Computed values

r2SCAN gives Ni2Pd3 (No. 2) (element: Ni) a mean screening shift of Ni 2p3/2 of -1.23 eV.